| compound | symmetry | method | bulk modulus [GPa] |
|---|---|---|---|
| Ag2ZnIn | Cmcm | r²SCAN+rVV10 | 94 |
| NiRh2Pd2CdZn4 | P4/mmm | r²SCAN | 165 |